added boron atom in amorphous TiN, in one cell, at the most stable site, with nearby atoms N 1.48, Ti 2.23, Ti 2.43, Ti 2.44, Ti 2.48, Ti 2.58, Ti 2.63, Ti 2.67, Ti 2.83 Å away, without zero-point energy / r2SCAN (remark: not checked against measurements; a learned potential made the glass) / solution energy at the most stable site per atom, relative to α-rhombohedral B -0.38 eV
added bromine atom in amorphous Ta36Si14N50, in one cell, at the most stable site, with nearby atoms Ta 2.74, N 2.83, Si 2.86, Ta 2.88, N 2.94, Ta 2.95, N 3.00, Ta 3.06, Ta 3.14, Ta 3.46 Å away, without zero-point energy / r2SCAN (remark: not checked against measurements; a most stable site has a host atom moved to another place, and a lower one may have been missed; a learned potential made the glass) / E_sol (most stable site, per atom, vs. Br2 gas) -0.11 eV
added oxygen atom in amorphous Ta50Si20N30, most favorable site in a single supercell, 2.14, 2.17, 2.18 and 2.19 Å from nearby Ta atoms, zero-point energy not included / RPBE on rescaled r²SCAN geometries (remark: not checked against measurements; a site's energy may be too low, if the glass itself settled; a most stable site has a host atom moved to another place, and a lower one may have been missed; a learned potential made the glass) / energy of solution per solute atom at the most favorable site with respect to gas-phase triplet O2 -2.76 eV
added sulfur atom in amorphous Ti35Si22N43, in one cell, at the most stable site, with nearby atoms Ti 2.44, Ti 2.48, Ti 2.51, Ti 2.56, N 2.72, Ti 2.77 Å away, without zero-point energy / PBEsol on rescaled r²SCAN geometries (remark: not checked against measurements; the glass itself settled at a site, which makes this unsure; a most stable site has a host atom moved to another place, and a lower one may have been missed; a learned potential made the glass) / energy of solution per solute atom at the most favorable site with respect to gas-phase triplet S2 -2.24 eV
added oxygen atom in amorphous TaB2, in one cell, at the most stable site, with nearby atoms B 1.49, Ta 2.07, Ta 2.14, Ta 2.17 Å away, without zero-point energy / RPBE on rescaled r²SCAN geometries (remark: not checked against measurements; a most stable site has a host atom moved to another place, and a lower one may have been missed; a learned potential made the glass) / energy of solution per solute atom at the most favorable site with respect to gas-phase triplet O2 -1.65 eV
added nitrogen atom in amorphous W36Si14N50, in one cell, at the most stable site, with nearby atoms Si 1.77, W 2.09, W 2.29, W 2.32 Å away, without zero-point energy / RPBE on rescaled r²SCAN geometries (remark: not checked against measurements; a learned potential made the glass) / E_sol (most stable site, per atom, vs. N2 gas) -1.22 eV
added fluorine atom in amorphous TaC, single cell, lowest-energy site, Ta neighbors at 2.12, 2.15 and 2.63 Å, no ZPE / PBEsol on rescaled r²SCAN geometries (remark: not checked against measurements; the glass itself settled at a site, which makes this unsure; a most stable site has a host atom moved to another place, and a lower one may have been missed; a learned potential made the glass) / E_sol (most stable site, per atom, vs. F2 gas) -4.15 eV
an extra B atom in amorphous Ti42Si8N50, in one cell, at the most stable site, with nearby atoms Si 1.91, Si 1.98, Ti 2.16, Ti 2.28, Ti 2.34, Ti 2.35 Å away, without zero-point energy / PBEsol on rescaled r²SCAN geometries (remark: not checked against measurements; a learned potential made the glass) / solution energy at the most stable site per atom, relative to α-rhombohedral B -1.13 eV
added sulfur atom in amorphous Ta36Si14N50, most favorable site in a single supercell, 2.43, 2.48, 2.50 and 2.64 Å from nearby Ta atoms, zero-point energy not included / RPBE on rescaled r²SCAN geometries (remark: not checked against measurements; a most stable site has a host atom moved to another place, and a lower one may have been missed; a learned potential made the glass) / energy of solution per solute atom at the most favorable site with respect to gas-phase triplet S2 -1.82 eV